At the r2SCAN level, AgSc₃As₂Te₂ in P-4m2 (remark: doubtful) shows a CBM effective mass of 1.09 m_0.

At the r2SCAN level, InGaAl₂BSb₅ in Cm (remark: doubtful: the gap is so narrow that the bands may be inverted) shows a CBM effective mass of 0.08 m_0.

According to GAM, Ca6SbP5 in P31m has a calculated bandgap of 0.45 eV.

At the PBEsol+DMFT level, TiOsFeAl in F-43m (+3.6% biaxial strain in the (001) plane) shows a calculated bandgap of 0.00 eV.

At the r2SCAN level, BaSr2MgTe4 in P-1 shows a CBM effective mass of 0.26 m_0.

At the vdW-DF2 level, Pb2BeZnSe4 in Pmmm shows an electronic DOS in a window of about ±0.2 eV centered on the Fermi energy of 0.466 states/eV per atom.

According to PBEsol, CoV in Pm-3m has a m_L (most magnetic element) of 0.037 μ_B.

At the LDA level, CuHgAlSe₃ in Cm (remark: doubtful: it includes the strain energy of another functional's geometry) shows a ΔE_f of -0.45 eV per atom.